First-principles data

At the PBE level, ScMnP in I41md shows a net magnetic moment μ of 0.00 μB/atom. At the LDA level, Cr3MnSi4 in R3 (-1.6% biaxial strain in the (0001) plane) (remark: doubtful) shows a net magnetic moment μ of 0.06 μB/atom. At the PBEsol level, SbVO4 in Cmmm shows a net magnetic moment μ of 0.30 μB/atom. At the PBE level, Cu2CoSnSe4 in C2 (+3% (001) biaxial strain, out-of-plane dimension fixed) shows a net magnetic moment μ of 0.00 μB/atom. At the WC level, MnFe3B4 in Pm shows a net magnetic moment μ of 0.71 μB/atom. According to HSEsol, CrVO4-type PVO4 in Cmcm (remark: not the ground state) has a net magnetic moment μ of 0.33 μB/atom. At the LDA level, cubic SrRuO3 (P = 10 GPa) shows a net magnetic moment μ of 0.00 μB/atom. In experiments on SrRuO3 (orthorhombic) at ambient pressure, the saturation moment per atom is 0.28 μB (low temperature). According to WC, a 2D sheet of CoNiO4 (uniaxial strain εxx = +2%, x ∥ shortest lattice vector) has a net magnetic moment μ of 0.16 μB/atom. At the PBE level, IrCo2 in Immm (ε_biax = +1.5% in the (010) plane) shows a net magnetic moment μ of 0.00 μB/atom. At the revPBE level, VPd3Ni2SiGe2 in Pm (ε_biax = -1.2% in the (001) plane) shows a net magnetic moment μ of 0.19 μB/atom. According to PBE, EuSrSeTe in R3m (-1.5% uniaxial deformation along [0001]) has a net magnetic moment μ of 1.75 μB/atom. At the PW91 level, MnSnTa2O8 in C2/m (ε_biax = +2.4% in the (100) plane) shows a net magnetic moment μ of 0.42 μB/atom.